First-principles data

[r²SCAN+rVV10] GdLiFr2Cl6 (Fm-3m): nearest neighbours (Li–Cl) = 2.59 Å, nearest neighbours (Gd–Cl) = 2.66 Å, nearest neighbours (Fr–Cl) = 3.72 Å
[r2SCAN] In3Zn3Sc2 (Pm): mean Bader basin volume (Sc) = 12.4 Å³, mean Bader basin volume (Zn) = 18.9 Å³, mean Bader basin volume (In) = 24.6 Å³
[r²SCAN+rVV10] ScH2Cl (R-3m): electron mass (in the ab plane) = 0.99 m_e, electron mass (along c) = 1.8 m_e
[r2SCAN] Al4NiMn3 (P4/mmm): field gradient Vzz (Ni) = 1.37 ×10²¹ V/m², field gradient's asymmetry (Ni) = 0.00, quadrupole coupling size (Ni) = 5.35 MHz, highest NQR line (Ni) = 2.68 MHz
[r²SCAN+rVV10] Sr2P7Cl (C2/c): hole mass (at 17° from the normal to the bc plane) = 1.9 m_e, hole mass (along b) = 4.8 m_e, hole mass (at 17° from c) = 5.3 m_e
[r2SCAN] ZrScY (C2/m): volume = 26.7 Å³/atom
[r2SCAN] Au5Zn3 (Cmmm): plasma frequency = 7.51 eV, rms Fermi velocity = 11.7 ×10⁵ m/s, resistivity times mean free path = 10.6 ×10⁻¹⁶ Ω m², lowest plasma frequency = 7.08 eV, highest plasma frequency = 8.07 eV, resistivity times mean free path along best axis = 9.63 ×10⁻¹⁶ Ω m²
[r2SCAN] GaV4Nb (Cmmm): elastic constant (C44) = 87.3 GPa, elastic constant (C55) = 55.5 GPa, elastic constant (C66) = 77.7 GPa
[r2SCAN] SrI2·6H2O (P321): r2SCAN gap without the coupling = 3.91 eV
[r2SCAN] IrRuCaGe2 (I-4m2): absorption of a small sphere in water (400 to 700 nm) = 16 μm²/μm³, absorption of a small sphere in water (700 to 1350 nm) = 6.6 μm²/μm³
[r²SCAN+U] FeLi3O4 (P2/c): magnetic moment = 0.00 μB/atom
[r2SCAN] SbP3O9 (Cc): bulk over shear modulus = 2.06, longitudinal sound speed = 4.84 km/s, transverse sound speed = 2.63 km/s, mean sound speed = 2.93 km/s, Debye temperature = 355 K, minimum lattice thermal conductivity = 0.93 W/(m K)